Formula & Space group & Functional & Electron Fröhlich parameter α$_{e}$ & Binding energy of the electron polaron [meV] & Electron effective mass including polaronic renormalisation [m0] & Hole–LO-phonon Fröhlich coupling α$_{h}$ & Polaron binding energy E$_{p}$ (holes) [meV] & Polaron-renormalised hole mass [m0] \\
\hline
La$_{2}$SnO$_{2}$S$_{3}$ & Pnma, No. 62 & DFT-r2SCAN & 1.72 & 69 & 0.78 & 2.28 & 92 & 1.6 \\